Calculated properties

1. Ce(NO3)(OH)(H2O)6²⁺ (aq), distorted capped square antiprismatic, singlet, ligand bound by 2 O; ligand, in any protonation state: nitrate: ωB97M-V/SMD//B3LYP-D4 with no outer waters net atomic charge of cerium from intrinsic atomic orbitals 1.41 e, Σq_IAO over the NO3 ligand -0.57 e, mean net charge per inner-sphere water molecule in the intrinsic atomic orbital basis 0.22 e, IAO charge on the hydroxide ligand -0.13 e, most positive IAO partial charge among the hydrogen atoms 0.438 e